Computed values

According to DFT-PBE, TiZr2NbSi4 (space group Pmmm) has a DOS near E_F (about ±0.2 eV) of 0.494 states/eV per atom.